Computed values

B3LYP-D4/C-PCM predicts that the first intermediate species in the splitting of the Y–O linkage of YF₂(H₂O)–OY(OH)₂(H₂O) (a molecular cluster model of Y₂O₃) by H₃PO₄ attack in water (3 further explicit waters, etchant at 1 mol/L, a path on which the metal first binds the new group; at this point: with the bond whole and a new group other than water on the metal) has an Y–O distance to the leaving group of 2.252 Å.